Calculated properties

Q: What does PBEsol give for an isolated Ir adatom at the B-type step (triangular microfacet) on Hf(0001) (remark: the same calculation in r2SCAN+rVV10 missed its lab check on metal adatoms; one such structure, met by chance)?
A: The adsorption energy vs. the gas-phase atom in the incorporated or restructured geometry is -10.104 eV.

Q: What does r²SCAN+rVV10 give for one Co adatom on 0.25 ML C/Cu(111) (remark: this method missed its lab check on metal adatoms; functionals disagree on its spin; the added element's arrangement is assumed; one such structure, met by chance)?
A: The adsorption energy vs. the gas-phase atom in the incorporated or restructured geometry is -8.342 eV.

Task: estimate the r²SCAN+rVV10 result for a single W adatom on Al(111) with 0.25 ML Si substituted into the top layer (remark: this method missed its lab check on metal adatoms; the added element's arrangement is assumed; one such structure, met by chance).
Answer: adsorption energy vs. the gas-phase atom in the incorporated or restructured geometry -7.776 eV